Simulation summary

compound; space group; system; theory; result
VW3Se8; Pmm2; -0.5% biaxial strain in the (010) plane; r2SCAN+D3(BJ); volume 20.2 Å³/atom
CaGa2Sb; P4/mmm; -; SevenNet-l3i5 (machine-learned potential); bulk modulus 43 GPa
Cr3AgO8; C2/m, no. 12; -; DFT-LDA; largest spin moment on one atom 2.268 μB
manganese aluminum (MnAl); P4/mmm, no. 123; -; BLYP; magnetic moment 1.12 μB/atom